Computed values

low-density amorphous InGaZnO4 (5.24 g/cm³), O atom (bonded to 2 In and 2 Zn; 3.64 Å from the defect) at interstitial H (charge -1; as a hydroxyl; nearest metals Ga at 2.6 Å, In at 2.7 Å, In at 2.7 Å, In at 2.9 Å and Zn at 3.0 Å) | LAK on r²SCAN geometries (remark: such values missed their lab check; a learned potential made the glass; metals trap two of the electrons, and in HSE06 such forms are almost never as stable as charge +1; includes a lasting rearrangement of the glass) | quadrupole coupling C_Q of ¹⁷O: 5.73 MHz